Simulation summary

zinc tin selenide Zn₂SnSe₄ [I4̄, tetragonal] by r2SCAN+rVV10 => mass per unit volume 5.35 g/cm3, signed distance to the hull of all other phases (positive above) 27 meV/atom, crystal binding energy relative to isolated atoms 3.16 eV per atom